Computed values

[r²SCAN+rVV10] rock-salt TlCl in Fm-3m: mass per unit volume = 6.18 g/cm^3, E_compound − E_competing phases = 38 meV/atom, energy of cohesion = 3.01 eV/atom [experiment: density = 6.37 g/cm³ (NaCl structure); TlCl (Pm-3m): cohesive energy = 2.63 eV per atom (heats of formation)]
[rev-vdW-DF2] ScWReO8 in P3m1: V/N = 17 Å³/atom